DFT results

Rb3Ce2BiTe6 in C2/m by HSE => calculated band gap 2.71 eV
W2Cr3Fe in R-3m by r²SCAN => nearest neighbours (Cr–Cr) 2.36 Å, nearest neighbours (Cr–Fe) 2.42 Å, nearest neighbours (W–Fe) 2.77 Å
HgRu2O6 in P-31m by r²SCAN => mean electron effective mass 3.30 electron masses
CaRhBi in Pnma by r²SCAN => elastic constant (C11) 97.3 GPa, elastic constant (C12) 45.3 GPa, elastic constant (C13) 57.3 GPa, elastic constant (C22) 140 GPa, elastic constant (C23) 80.7 GPa, elastic constant (C33) 130 GPa
RbOH in Cmc21 by HSE => calculated band gap 5.32 eV
KNpO3 in Pnma by r²SCAN => electron density of states mass 1.9 m_e, effective density of conduction states at 300 K 6.3e+19 per cm³, distance to the next conduction band of its spin 0.00 eV, distance to the conduction bottom of the other spin 0.46 eV, hole mass 11 m_e, hole density of states mass 11 m_e
Pb4MgTiNb2O12 in Pmm2 by r²SCAN => mean electron effective mass 1.40 electron masses
Hf2ZrNi9 in P4/mmm by r²SCAN => interband ε2 (0.5 eV) 3.2, interband ε2 (0.75 eV) 14, interband ε2 (1 eV) 14, interband ε2 (1.25 eV) 18, interband ε2 (1.5 eV) 40, interband ε2 (2 eV) 41